Computed values

Formula & Symmetry & Case & Method & E_f [eV/atom] & experiment \\
\hline
Ac₂HfO₅ & Pnma, #62 & - & r2SCAN meta-GGA & -3.6 & - \\
K₂BrCl₅ & P1̄, #2 & - & r2SCAN+rVV10 & -1.2 & - \\
Ti5MoAu2 & P-4m2 & - & r2SCAN+rVV10 & -0.3 & - \\
RbS₂ & C2, #5 & - & r2SCAN+rVV10 & -0.8 & - \\
Ho₃O₄Cl & R3̄m, #166 & - & r2SCAN+D4 & -3.8 & - \\
stannite Cu2HgGeTe4 & I-42m & - & HSE06 hybrid DFT & -0.2 & - \\
ScTi3Fe8Si4 & Pm-3m & - & r2SCAN meta-GGA & -0.4 & - \\
RbSm₂CuSe₄ & Cmcm, #63 & - & GGA-PBEsol & -1.5 & - \\
Na₅LaW₄O₁₆ & I4₁/a, #88 & spin polarization neglected & r2SCAN meta-GGA & -2.5 & - \\
LuAlCO & P3m1 & - & r2SCAN meta-GGA & -1.9 & - \\
CsAlSiS₄ & I4̄, #82 & - & r2SCAN+rVV10 & -1.3 & - \\
Tl₃PTeSe₂ & Cm, #8 & - & r2SCAN+rVV10 & -0.3 & - \\
kieserite-type MgSeO₄·H₂O & - & - & r2SCAN meta-GGA & -1.4 & MgSeO4(H2O)1 (phase not stated): formation enthalpy -1298.2 kJ/mol (powder, 298.15 K, solution calorimetry) \\
InSeI & P3m1, #156 & - & optB86b-vdW & -0.5 & - \\
SrAgP & P6₃/mmc, #194 & - & r2SCAN+rVV10 & -0.9 & - \\
CaZrO₂ & R3̄m, #166 & - & r2SCAN meta-GGA & -2.8 & - \\
Ti₅MoCuGe & Pmm2, #25 & - & r2SCAN meta-GGA & -0.2 & - \\
BaPb₂P₂ & P3̄m1, #164 & - & r2SCAN+rVV10 & -0.6 & - \\
LiSCN & C2/m, #12 & - & r2SCAN+rVV10 & -0.4 & - \\
LiBaSn2 & Cmcm & - & r2SCAN meta-GGA & -0.6 & - \\
Ti3ON2 & Immm & - & r2SCAN meta-GGA & -2.2 & - \\
TiRe₂Si & Fm3̄m, #225 & - & BEEF-vdW & -0.3 & - \\
BeGa2O4 & Fd-3m & - & r2SCAN meta-GGA & -2.2 & - \\
I-Cu₂WS₄ & - & - & r2SCAN meta-GGA & -0.5 & - \\
S₄N₄ & I4̄m2, #119 & - & r2SCAN+D4 & 0.6 & S4N4 (phase not stated): formation enthalpy 460 kJ/mol, or 0.596 eV/atom (relative to amorphous sulphur and N2 gas, decomposition calorimetry) \\
PbInTe₂ & R3̄m, #166 & - & GGA-PBE & -0.3 & - \\
RbNbMoO₆ & R3m, #160 & - & GGA-PBE & -2.2 & - \\
Ag2PbGeS4 & Ama2 & - & HSE06 hybrid DFT & -0.4 & Ag2PbGeS4 (phase not stated): formation enthalpy -303.6 kJ/mol (298 K, saturated solid solution based on the compound, extrapolated from 240-290 C, EMF) \\
tetragonal CsReO₄ & I4₁/a, #88 & - & r2SCAN meta-GGA & -2.1 & CsReO4 (Pnma): formation enthalpy -1076 kJ/mol, or -1.859 eV/atom (298 K) \\
Rb₂KH₂(BH₄) & P3m1, #156 & - & r2SCAN+rVV10 & -0.4 & - \\
Rh2GaAs & Pmc21 & - & r2SCAN meta-GGA & -0.6 & - \\
LiCrO₂ & Fd3̄m, #227 & - & r2SCAN meta-GGA & -2.4 & - \\